DFT results

With DFT-PBEsol, we obtain for NaLiGe2Cl6 in R3 (remark: doubtful) an electron effective mass of 0.91 electron masses.
With DFT (LDA), we obtain for ordered ZrPtSe<sub>3.5</sub>Te<sub>0.5</sub> in P3m1, #156 a density of states within about 0.4 eV of the Fermi level of 0.291 states/eV per atom.
With PET-OMat-S (machine-learned potential), we obtain for Co3Ni4 in R3 a lowest optical phonon at the zone centre (negative if imaginary) of 175.7 cm⁻¹.
Calculations on LaPtAl in C2/m, #12 with hybrid DFT (HSE06) yield a formation energy of -1.09 eV per atom.